* Nb₃MoO₈ (No. 8): Meep, on r2SCAN+U with the gap of HSE06 wire-grid extinction ratio at 248 nm 3.8 dB, wire-grid transmittance at 248 nm 86 %
* SiO(SeO₃) (No. 62): r2SCAN+rVV10 density 3.23 g/cm³, energy above competing phases 79 meV/atom, cohesive energy 4.95 eV/atom
* zinc-blende magnesium selenide, temperature: 300: r²SCAN lattice thermal conductivity along c at 300 K by the Boltzmann equation in r2SCAN 26.93 W/(m K)
* NaPt₂Be₂ (001) (No. 139): DFT-LDA surface energy 0.63 J/m²